r2SCAN, with faces that a learned potential relaxed and DFT didn't gives ordered Zr0.25Ti0.75Ru [Im-3m] a formation energy of a 5 nm particle, from slabs that a learned potential relaxed and DFT didn't of -0.408 eV per atom.
r2SCAN, with faces that a learned potential relaxed and DFT didn't predicts that V5B2HSe [I4/mcm] (face: (0 0 1)) has a formation energy of a 5 nm particle, from slabs that a learned potential relaxed and DFT didn't of -0.452 eV per atom.
r2SCAN+rVV10, with faces that a learned potential relaxed and DFT didn't predicts that BaMgTe2 [R-3m] has a formation energy of a 5 nm particle, from slabs that a learned potential relaxed and DFT didn't of -1.375 eV per atom.
r2SCAN+rVV10, with faces that a learned potential relaxed and DFT didn't gives Ta4AsSe [Pmma] a formation energy of a 5 nm particle, from slabs that a learned potential relaxed and DFT didn't of -0.318 eV per atom.
r2SCAN, with faces that a learned potential relaxed and DFT didn't predicts that Tl2Ba2Cu3F12 [Pn-3] has a formation energy of a 5 nm particle, from slabs that a learned potential relaxed and DFT didn't of -2.558 eV per atom.
PBEsol, with faces that a learned potential relaxed and DFT didn't predicts that InGaO3 II has a formation energy of a 5 nm particle, from slabs that a learned potential relaxed and DFT didn't of -1.653 eV per atom.
r2SCAN, with faces that a learned potential relaxed and DFT didn't predicts that TiHg2 [P63/mmc] (face: (0 0 1)) has a formation energy of a 5 nm particle, from slabs that a learned potential relaxed and DFT didn't of 0.205 eV per atom.
r2SCAN, with faces that a learned potential relaxed and DFT didn't predicts that BiAs3O9 [P-3m1] (face: (0 0 1)) has a formation energy of a 5 nm particle, from slabs that a learned potential relaxed and DFT didn't of -1.237 eV per atom.
r2SCAN+rVV10, with faces that a learned potential relaxed and DFT didn't gives Li6Ca2Rh6As7 [P-6] (face: (0 0 1)) a formation energy of a 5 nm particle, from slabs that a learned potential relaxed and DFT didn't of -0.606 eV per atom.
r2SCAN+rVV10, with faces that a learned potential relaxed and DFT didn't predicts that Cs2ZnTe2 [Ibam] has a formation energy of a 5 nm particle, from slabs that a learned potential relaxed and DFT didn't of -1.000 eV per atom.
r2SCAN+U, with faces that a learned potential relaxed and DFT didn't gives 2H-BaMnO3 [P63/mmc] a formation energy of a 5 nm particle, from slabs that a learned potential relaxed and DFT didn't of -2.431 eV per atom.
r2SCAN+rVV10, with faces that a learned potential relaxed and DFT didn't predicts that Sr3Cr2Ge3O12 [Ia-3d] has a formation energy of a 5 nm particle, from slabs that a learned potential relaxed and DFT didn't of -2.411 eV per atom.
r2SCAN+rVV10, with faces that a learned potential relaxed and DFT didn't gives ordered Ta5Te2.5Se6.5 [Cm] a formation energy of a 5 nm particle, from slabs that a learned potential relaxed and DFT didn't of -0.625 eV per atom.
r2SCAN, with faces that a learned potential relaxed and DFT didn't gives W5CuC4 [P-6m2] a formation energy of a 5 nm particle, from slabs that a learned potential relaxed and DFT didn't of 0.323 eV per atom.
r2SCAN+rVV10, with faces that a learned potential relaxed and DFT didn't gives chalcopyrite AgGaS2 [I-42d] (face: (0 0 1)) a formation energy of a 5 nm particle, from slabs that a learned potential relaxed and DFT didn't of -0.519 eV per atom.
r2SCAN, with faces that a learned potential relaxed and DFT didn't predicts that Sr10V6O25 [P-6] has a formation energy of a 5 nm particle, from slabs that a learned potential relaxed and DFT didn't of -3.001 eV per atom.
r2SCAN, with faces that a learned potential relaxed and DFT didn't predicts that lonsdaleite Si has a formation energy of a 5 nm particle, from slabs that a learned potential relaxed and DFT didn't of 0.270 eV per atom.
r2SCAN, with faces that a learned potential relaxed and DFT didn't gives BaRuO4 [P21/c] a formation energy of a 5 nm particle, from slabs that a learned potential relaxed and DFT didn't of -1.751 eV per atom.
r2SCAN, with faces that a learned potential relaxed and DFT didn't predicts that D03 Ta3W has a formation energy of a 5 nm particle, from slabs that a learned potential relaxed and DFT didn't of 0.391 eV per atom.
r2SCAN+rVV10, with faces that a learned potential relaxed and DFT didn't predicts that LiGe4Se [P-3m1] has a formation energy of a 5 nm particle, from slabs that a learned potential relaxed and DFT didn't of -0.250 eV per atom.
r2SCAN, with faces that a learned potential relaxed and DFT didn't predicts that RuOF2 [C2/c] has a formation energy of a 5 nm particle, from slabs that a learned potential relaxed and DFT didn't of -1.543 eV per atom.
r2SCAN, with faces that a learned potential relaxed and DFT didn't predicts that Sc3Ta2Pb2B8 [P-6m2] has a formation energy of a 5 nm particle, from slabs that a learned potential relaxed and DFT didn't of -0.602 eV per atom.
r2SCAN+rVV10, with faces that a learned potential relaxed and DFT didn't predicts that K2Y4C6Te5 [P-3m1] has a formation energy of a 5 nm particle, from slabs that a learned potential relaxed and DFT didn't of -0.815 eV per atom.
r2SCAN+rVV10, with faces that a learned potential relaxed and DFT didn't predicts that ZnSiO3 [P4/mbm] has a formation energy of a 5 nm particle, from slabs that a learned potential relaxed and DFT didn't of -2.283 eV per atom.
PBEsol, with faces that a learned potential relaxed and DFT didn't predicts that Cs2SnTe4 [Pnma] has a formation energy of a 5 nm particle, from slabs that a learned potential relaxed and DFT didn't of -0.530 eV per atom.
r2SCAN, with faces that a learned potential relaxed and DFT didn't gives Sr5BiP2F [I4/mcm] (face: (0 0 1)) a formation energy of a 5 nm particle, from slabs that a learned potential relaxed and DFT didn't of -1.635 eV per atom.
r2SCAN, with faces that a learned potential relaxed and DFT didn't gives GaTiO3F [P42/m] (face: (6 6 1)) a formation energy of a 5 nm particle, from slabs that a learned potential relaxed and DFT didn't of -2.803 eV per atom.
r2SCAN, with faces that a learned potential relaxed and DFT didn't predicts that hcp Hf [P63/mmc] has a formation energy of a 5 nm particle, from slabs that a learned potential relaxed and DFT didn't of 0.360 eV per atom.
r2SCAN, with faces that a learned potential relaxed and DFT didn't predicts that Ti5Si3 [P63/mcm] (face: (0 0 1)) has a formation energy of a 5 nm particle, from slabs that a learned potential relaxed and DFT didn't of -0.511 eV per atom.
r2SCAN, with faces that a learned potential relaxed and DFT didn't gives K3NaIr8Zn4Ge8 [P4mm] a formation energy of a 5 nm particle, from slabs that a learned potential relaxed and DFT didn't of -0.211 eV per atom.
r2SCAN+rVV10, with faces that a learned potential relaxed and DFT didn't gives Mg20Sb13 [P-1] a formation energy of a 5 nm particle, from slabs that a learned potential relaxed and DFT didn't of -0.272 eV per atom.
r2SCAN+rVV10, with faces that a learned potential relaxed and DFT didn't gives Cs2Cu2HgSeS2 [Cmcm] a formation energy of a 5 nm particle, from slabs that a learned potential relaxed and DFT didn't of -0.617 eV per atom.